First-principles data

K2 O10 W3 (I4/mmm, tetragonal) was studied in r²SCAN, where its calculated direct gap Eg^dir equals 1.26 eV.

K3 O3 Rb1 Sn1 (P1, triclinic) was studied in HSE, where its calculated direct gap Eg^dir equals 2.82 eV.

Within HSE, As1 Os2 Sb1 Te2 (P-1, triclinic) is found to have a calculated direct gap Eg^dir of 1.82 eV.

Within HSE, NaPF6 (sodium hexafluorophosphate) (P63/m, hexagonal) is found to have a calculated direct gap Eg^dir of 9.92 eV.

Within HSE, Ba2 O6 Sb1 Tl1 (P-3m1, trigonal) is found to have a calculated direct gap Eg^dir of 2.19 eV.

K4 O3 (C2/m, monoclinic) was studied in HSE, where its calculated direct gap Eg^dir equals 3.68 eV.

Li1 O4 V1 Y1 (P4/nmm, tetragonal) was studied in r2SCAN+U, where its calculated direct gap Eg^dir equals 1.16 eV.

Within HSE, CuSi4P3 (Amm2) is found to have a calculated direct gap Eg^dir of 0.20 eV.